First-principles data

When Au1 Ba2 Cu1 (R3m) is calculated with r2SCAN, the density is 5.794 g/cm3, the mean nearest-neighbour (NN) spacing is 3.014 angstrom, the a-axis length is 4.608 angstrom, the lattice constant c is 25.02 angstrom and the average Au-site bond length (3 nearest neighbors) is 2.660 angstrom. When Co2 Ge1 Si2 W1 (P4mm) is calculated with r2SCAN, the density is 9.877 g/cm3, the mean nearest-neighbour (NN) spacing is 2.454 angstrom, the a-axis length is 2.895 angstrom, the lattice constant c is 8.639 angstrom and the average W-site bond length (14 nearest neighbors) is 2.769 angstrom. When Al3 Ga1 In4 P8 (P-4m2) is calculated with r2SCAN, the density is 3.879 g/cm3, the mean nearest-neighbour (NN) spacing is 2.426 angstrom, the a-axis length is 4.014 angstrom, the lattice constant c is 22.78 angstrom and the average P-site bond length (4 nearest neighbors) is 2.463 angstrom. We ran r2SCAN on As4 Hf1 Ir4 Zr3 (P-43m) and found that its density is 11.03 g/cm3, its mean nearest-neighbour (NN) spacing is 2.645 angstrom, its a-axis length is 6.117 angstrom, its mean interatomic distance between zirconium and its 4 nearest neighbouring atoms is 2.652 angstrom and its mean interatomic distance between hafnium and its 4 nearest neighbouring atoms is 2.639 angstrom. We ran PBEsol on BaRhGa (P4/nmm) and found that its density is 6.631 g/cm3, its mean nearest-neighbour (NN) spacing is 2.757 angstrom and its a-axis length is 4.424 angstrom. When Fe4 Re1 (I4/mmm) is calculated with r2SCAN, the density is 11.18 g/cm3, the mean nearest-neighbour (NN) spacing is 2.491 angstrom, the a-axis length is 2.885 angstrom, the lattice constant c is 14.62 angstrom and the average Re-site bond length (8 nearest neighbors) is 2.556 angstrom. When Mg5 S4 Te1 (R3m) is calculated with r2SCAN, the density is 2.542 g/cm3, the mean nearest-neighbour (NN) spacing is 2.479 angstrom, the a-axis length is 4.114 angstrom, the lattice constant c is 50.44 angstrom and the average Mg-site bond length (4 nearest neighbors) is 2.525 angstrom. We ran r2SCAN on Co1 Ta3 W2 (P4/mmm) and found that its density is 16.81 g/cm3, its mean nearest-neighbour (NN) spacing is 2.733 angstrom, its a-axis length is 3.194 angstrom, its lattice constant c is 9.390 angstrom and its average Co-site bond length (8 nearest neighbors) is 2.701 angstrom. We ran HSE06 on P1 Rb1 S2 (Cc) and found that its density is 2.361 g/cm3, its mean nearest-neighbour (NN) spacing is 2.353 angstrom, its a-axis length is 13.02 angstrom, its length of lattice vector b is 6.717 angstrom, its lattice constant c is 6.010 angstrom and its conventional unit-cell parameter β is 104.8 degrees. We ran r2SCAN on Ag1 Al1 (P2₁3) and found that its density is 6.746 g/cm3, its mean nearest-neighbour (NN) spacing is 2.647 angstrom, its a-axis length is 5.102 angstrom and its average Ag-site bond length (13 nearest neighbors) is 2.924 angstrom. When Mo1 Si6 Ti2 (C222) is calculated with r2SCAN, the density is 4.849 g/cm3, the mean nearest-neighbour (NN) spacing is 2.537 angstrom, the a-axis length is 4.677 angstrom, the length of lattice vector b is 8.128 angstrom, the lattice constant c is 6.489 angstrom and the average Mo-site bond length (10 nearest neighbors) is 2.650 angstrom. We ran r2SCAN on zinc blende cadmium(II) selenide (F-43m) (+2% (110) biaxial strain) and found that its density is 5.387 g/cm3, its mean nearest-neighbour (NN) spacing is 2.671 angstrom, its smallest first-neighbour distance of selenium is 2.671 angstrom, its distance from Se to its farthest first-shell neighbor is 2.683 angstrom and its out-of-plane strain ε_⊥ for the (110) orientation is -1.936 %. In the lab, unstrained CdSe (zinc blende, F-43m) shows a density of 5.66 g/cm³.